{"compound": "adsorbate-free Si(100) with buckled Si-Si dimers in a p(2×2) arrangement", "system": "N atom (bonded to 2 C and Ta, and to Si of the surface; N-C 1.49 to 1.50 Å, N-Ta 2.18 Å, N-surface Si 2.00 Å) of intact adsorbed Ta(NMe2)5, θ = 0.85 nm⁻²", "method": "HSE06 ΔSCF on r2SCAN+rVV10 geometries", "remark": "not checked against measurements; partly dissociated, with a bond stretched by over 18%; at best metastable, as a reacted form is lower", "core-level N 1s binding-energy shift (relative to N bonded to 2 C and Ta in gaseous Ta(NMe2)5, 1.45, 1.45 and 1.98 Å from its heavy neighbours) [eV]": 2.20}
{"compound": "a-SiO2 with a surface OH coverage of 4.1 per nm²", "system": "reaction O-[C3H9Si]* + Zr(NMe2)4 → O-Zr(NMe2)3* + [C3H9Si]NMe2 (Zr(NMe2)4 = tetrakis(dimethylamido)zirconium) at a full inhibitor layer of (dimethylamino)trimethylsilane (bound by SiMe3(NMe2) + H* → SiC3H9* + C2H7N; 2.8 per nm²), 1.45 nm² surface unit cell, gas-phase pressure of 10 Pa", "method": "transition-state theory on optB88-vdW//r2SCAN+rVV10", "remark": "not checked against measurements; one patch of a glass that a learned potential made; the slab has a lower form; with estimated vibrations", "log10 of the net rate per site in s⁻¹, ignoring competing reactions (150 °C)": -22.0, "log10 of the net rate per site in s⁻¹, ignoring competing reactions (250 °C)": -19.0, "log10 of the net rate per site in s⁻¹, ignoring competing reactions (350 °C)": -17.0}
{"compound": "amorphous InGaZnO4 (a-InGaZnO4)", "system": "Ga atom (bonded to 4 O; 3.20 Å from the defect) at an O vacancy holding one H (charge +1; as H on metal; the missing O was bonded to 3 In; nearest metals In at 2.0 Å, In at 2.1 Å, In at 2.3 Å, Zn at 3.1 Å and In at 3.1 Å)", "method": "r²SCAN", "remark": "such values missed their lab check; a learned potential made the glass", "quadrupole coupling C_Q of ⁷¹Ga [MHz]": -16.0, "field-gradient asymmetry η": 0.40}
{"compound": "SiFCH3 on Co/Si-terminated CoSi(100)", "method": "rev-vdW-DF2", "shortest bond from adsorbate Si to surface Co [Å]": 2.11, "shortest bond from adsorbate Si to surface Si [Å]": 2.83, "C-H bond length within the adsorbate [Å]": 1.10, "C-Si bond length within the adsorbate [Å]": 1.87, "Si-F bond length within the adsorbate [Å]": 1.62}
{"compound": "monoclinic HfO2", "space_group": "P21/c", "system": "F on O's site next to interstitial H, on the O site with 3 Hf neighbours at a mean 2.08 Å, net spin 0 μB at charge 0 and 1 μB at charge -1", "method": "DD-r2SCAN", "remark": "one charge is never the lowest (negative U); the host also self-traps holes; such values missed their lab check", "vertical emission energy if radiative (hole capture at charge -1) [eV]": 5.05}
{"compound": "Mo(110) surface with a 1/2 ML (2×1) oxygen overlayer in threefold sites", "system": "surface Mo atom (bonded to O and 10 Mo, and to C of the adsorbate; 1.1 Å below the adsorbate-free surface's top heavy atom) beside intact adsorbed MeCHO, θ = 0.89 nm⁻²", "method": "r2SCAN on r2SCAN+rVV10 geometries", "Bader charge of Mo (ground state) [e]": 0.49, "Bader charge of Mo (with the core hole, counting its charge) [e]": 0.05}
{"compound": "an adlayer of N(CH3)2 on Si-terminated HfSi(210) (axes b < c < a)", "system": "1.07 nm² cell", "method": "optB88-vdW//rev-vdW-DF2", "remark": "not checked against measurements", "mean formation energy per adsorbate (0.9 per nm², against CH4(g), NH3(g) and H2(g)) [eV]": 0.87, "mean formation energy per adsorbate (1.9 per nm², against CH4(g), NH3(g) and H2(g)) [eV]": 0.83, "mean formation energy per adsorbate (2.8 per nm², against CH4(g), NH3(g) and H2(g)) [eV]": 0.84, "mean formation energy per adsorbate (3.7 per nm², against CH4(g), NH3(g) and H2(g)) [eV]": 0.83, "mean formation energy per adsorbate (4.7 per nm², against CH4(g), NH3(g) and H2(g)) [eV]": 0.95, "mean formation energy per adsorbate (5.6 per nm², against CH4(g), NH3(g) and H2(g)) [eV]": 1.29}
{"compound": "the reaction Ru(EtCp)(dmpd)* → Ru(cyclo[C(CHCH3)CHCHCHCH])(dmpd)* + H* on Ru(0001) precovered with 1.3 dmpd per nm²", "system": "1.59 nm² cell, dmpd: 2,4-dimethylpentadienyl", "method": "optB88-vdW//rev-vdW-DF2", "remark": "the same calculation in rev-vdW-DF2 missed its lab check on clean surfaces' barriers; it binds differently on the clean surface", "energy of the transition state less that on the clean surface, both relative to the gas [eV]": 0.42}
{"compound": "(10-10)-plane 180° domain wall of wz-Al0.833Mg0.083Hf0.083N", "system": "zigzag inversion domain wall IDB*, one random distribution of the alloying elements, 216 sites in the model", "method": "r2SCAN+rVV10", "mean bond length of Al (inside a domain) [Å]": 1.899, "mean bond length of Mg (inside a domain) [Å]": 2.053, "mean bond length of Hf (inside a domain) [Å]": 2.033, "mean bond length of Al (at the wall) [Å]": 1.894, "mean bond length of Mg (at the wall) [Å]": 2.062, "mean bond length of Hf (at the wall) [Å]": 2.064}
{"compound": "AlMe3 adsorbed on AlN(10-10), with one OH on each top Al and one H on each top N", "system": "molecularly adsorbed at 1.08 per nm²", "method": "rev-vdW-DF2//r2SCAN+rVV10", "remark": "not checked against measurements; the surface is metastable, as it has a lower form", "adsorption energy (against half a free Al2Me6 molecule) [eV]": -0.78}
{"compound": "a 3-layer stack of WS2 in AbA BcB AbA stacking", "system": "sites lettered from the bottom, anions in capitals", "method": "HSE06 on r2SCAN+rVV10 geometries", "remark": "not checked against measurements", "mean electrostatic potential at layer 2's atoms minus layer 1's (from the bottom) [mV]": -41.9, "mean electrostatic potential at layer 3's atoms minus layer 2's (from the bottom) [mV]": 41.9}
{"compound": "threefold-coordinated Si atom bonded to two Ge and one O close to the interface between a HfO2/SiO2 bilayer and Si0.75Ge0.25(001) epitaxially strained to Si", "system": "0.4 Å into the Si0.75Ge0.25 from interface 4, the lower (001) face of Si0.75Ge0.25 against SiO2, total charge 0, reaction: Si• + HCl → Si-Cl + H", "method": "r²SCAN", "remark": "one path at one site in one model; the released atom ends up bonded, not free; not checked against measurements", "energy of the initial state relative to the neutral dangling bond alone and HCl in the gas [eV]": -0.52, "energy of the transition state relative to the neutral dangling bond alone and HCl in the gas [eV]": 0.30, "reaction energy from separated reactants to separated products [eV]": 0.11}
{"compound": "β-Ga2O3", "space_group": "C2/m", "system": "C on O's site next to a vacancy of O, charge +1, spin 1/2, on the O site with 3 Ga at a mean 1.91 Å and the O site with 4 Ga at a mean 2.01 Å, about Cs symmetry, nucleus: Ga with 4 O at 1.88 to 2.17 Å and 1 C at 1.91 Å, 1.91 Å from the atom with the most spin, mean of 2 alike", "method": "DD-PBE0 on HSE06 geometries", "remark": "this charge is never the stable one; the isotropic part lacks core polarization", "isotropic ⁶⁹Ga hyperfine coupling a [MHz]": -205, "axial ⁶⁹Ga hyperfine coupling b (A∥ = a + 2b) [MHz]": 4.08}
{"compound": "amorphous Ta2N with one added Ge atom", "system": "atom relaxed after insertion at the largest voids, unweighted mean over sites", "method": "RPBE on r2SCAN geometries", "remark": "not checked against measurements; a learned potential made the glass; the glass settled further at some sites", "solution energy (against bulk Ge) [eV]": -0.21}
{"compound": "β-Si3N4", "space_group": "No. 176", "system": "N_i center, spin magnetic moments of 1 and 0 μB in charge states 0 and -1, respectively, metastable in charge state -1", "method": "r2SCAN + one-dimensional multiphonon theory with HSE06 coupling", "remark": "from an extrapolated curve; other routes probably dominate; such values missed their lab check badly, and real capture can be far faster", "direct multiphonon capture cross-section at 300 K (hole capture at charge -1) [cm²]": 3.4e-17}
{"compound": "amorphous In-Ga-Zn oxide (In:Ga:Zn = 3:1:1)", "system": "In atom (neighbours O at 2.04, 2.21, 2.21, 2.23 and 2.29 Å; H at 1.90 Å; nearest metal In at 3.02 Å; 1.9 Å from the defect) at an O vacancy holding one H (charge 0; as H on metal; the missing O was bonded to 3 In; nearest metals In at 1.9 Å, In at 2.1 Å, In at 2.5 Å, Zn at 2.6 Å and In at 3.6 Å)", "method": "r²SCAN", "remark": "not checked against measurements; a learned potential made the glass; this method's Ga and In couplings were 30 to 70% too small in two measured radicals; the isotropic part lacks core polarization; this form is never the stable one in HSE06", "isotropic ¹¹⁵In hyperfine coupling [MHz]": 163, "principal ¹¹⁵In hyperfine value (smallest in size) [MHz]": 151, "principal ¹¹⁵In hyperfine value (middle in size) [MHz]": 152, "principal ¹¹⁵In hyperfine value (largest in size) [MHz]": 185}